Computed values

- VPtS2Se2, sheet: PBE WF 5.53 eV
- VWSe4, sheet, at the lattice parameters of NbWSe4: WC WF 5.43 eV
- ReSSe, sheet, at the lattice parameters of WSSe: PBE WF 4.56 eV
- ReMoS4, sheet, uniaxially strained in-plane by -0.8%, normal to a shortest lattice vector: PBEsol WF 4.50 eV
- HfSnTe4, sheet: PBE (remark: doubtful) WF 5.15 eV
- TiPtSe2Te2, sheet: PBEsol (remark: doubtful) WF 4.31 eV
- TaSnS3Se, sheet, +4% in-plane biaxial strain: rSCAN (remark: doubtful) WF 5.65 eV
- ZrSnSe4, sheet, -0.75% in-plane biaxial strain: r2SCAN WF 6.11 eV
- TiSnSe4, sheet: PBE WF 5.79 eV
- WReS2Se2, sheet: PBE (remark: doubtful) WF 4.17 eV
- In2Sb2SeS2Te3, sheet: PBEsol WF 5.09 eV
- TaWS2Se2, sheet: rSCAN WF 5.78 eV
- tin disulfide, sheet, at the lattice parameters of WS2: LDA WF 5.51 eV
- SbVSe4, sheet, uniaxially strained in-plane by +1.6%, normal to a shortest lattice vector: LDA WF 5.33 eV
- HgGeSe3, sheet: PBEsol (remark: doubtful) WF 5.87 eV
- FeClBr, sheet: PBEsol (remark: doubtful) WF 5.11 eV
- SnGeBi4Se8, sheet, +2% in-plane biaxial strain: PBE (remark: doubtful) WF 5.77 eV
- TaSe2, sheet: PBEsol WF 4.69 eV
- ZrSeTe, sheet, +2% in-plane biaxial strain: LDA WF 5.05 eV
- SnMoSe3S, sheet: PBE (remark: doubtful) WF 5.56 eV
- HfMoS4, sheet, +1.5% in-plane biaxial strain: PBEsol WF 6.20 eV
- TaSSe, sheet, +2% in-plane biaxial strain: r2SCAN (remark: doubtful) WF 5.88 eV
- HfNbS4, sheet: PBEsol WF 5.54 eV
- NiSnO2Cl2, sheet: LDA (remark: doubtful) WF 4.69 eV
- carbon, sheet, -1.6% in-plane biaxial strain: WC (remark: doubtful) WF 4.14 eV
- WReS3Se, sheet: PBE (remark: doubtful) WF 4.42 eV
- NbOS, sheet, +1.2% biaxial strain in its plane: r2SCAN (remark: doubtful) WF 6.16 eV
- HfSnSe4, sheet: PBE WF 5.75 eV
- VSn2S6, sheet, +2% in-plane biaxial strain: PBE WF 6.04 eV
- GeGaSbTe4, sheet: PBEsol (remark: doubtful) WF 4.33 eV
- MnPSe3, sheet: PBEsol WF 4.45 eV
- MoVS3Te, sheet, -2.4% in-plane biaxial strain: PBEsol (remark: doubtful) WF 5.83 eV